Formula & Symmetry & Theory & Remark & Total-energy difference E − E(ordered P$\bar{6}$) [meV/atom] \\
\hline
N$_3$TaTiW & P$\bar{6}$2m & DFT-PBE & doubtful: it includes the strain energy of another functional's geometry & 2.699 \\
BSiSnZr$_6$ & P$\bar{6}$2c & DFT (LDA) & doubtful: it includes the strain energy of another functional's geometry & 20.78 \\